Crystal	System	Functional	Principal ¹⁴N hyperfine value (smallest in size) [MHz]	Principal ¹⁴N hyperfine value (middle in size) [MHz]	Principal ¹⁴N hyperfine value (largest in size) [MHz]	Core-polarization part of the isotropic ¹⁴N hyperfine coupling [MHz]
w-aluminum nitride	Ca–Ca complex (Ca_Al–Ca_Al), charge -1, spin 1/2, about Cs symmetry, nucleus: N with 4 Al at 1.87 to 1.91 Å, 2.83 Å from the atom with the most spin, mean of 2 alike	DFT-HSE06	1.40	1.42	8.99	-2.35